PBEsol ΔSCF on r²SCAN+rVV10 geometries gives a surface Mo atom (bonded to 10 Mo, and to Cl and In of the adsorbate; 0.1 Å above the adsorbate-free surface's top heavy atom) beside reacted InCl3 (split into In (on Mo) and 3 × Cl (on Mo)) on bare Mo(110) slab (surface concentration Γ = 0.89 nm⁻²) (remark: its lab check passed, but had no case like this; other products may be lower) a core-level Mo 3d5/2 binding energy (from the Fermi level, calibrated to one measured line) of 227.77 eV and a core-level Mo 3d5/2 binding-energy shift (relative to the substrate's own line) of -0.12 eV.